Computed values

| Crystal | Space group | Theory | Result |
|---|---|---|---|
| CsNbWO6 | Cc | r2SCAN meta-GGA | volume 16 Å³ per atom |
| monoclinic nickel(III) fluoride | No. 15 | r2SCAN+U | theoretical band gap 0.0 eV |
| rhombohedral CNNb2 | No. 166 | anisotropic Eliashberg theory in r2SCAN | superconducting temperature by anisotropic Eliashberg theory in r2SCAN 9.3 K |
| Zr6PtSb2 | P-62m | r2SCAN meta-GGA | energy of formation -0.8 eV per atom |